Simulation summary

## TaN (space group P-62m), interstitial Ru
RPBE on r²SCAN geometries results
remark: not checked against measurements; may not be converged with the cell's size
solution energy (against bulk Ru): 7.35 eV

## an extra Ru atom in amorphous Y2O3, charge -1, Fermi level at mid-gap, mean over cells' lowest sites
DD-PBE0 on r²SCAN geometries results
remark: not checked against measurements; a learned potential made the glass; charge or spin leaves the guest in some cells; an electronic state is unsure; the glass settled further in some cells
solution energy (against a free Ru atom): -0.42 eV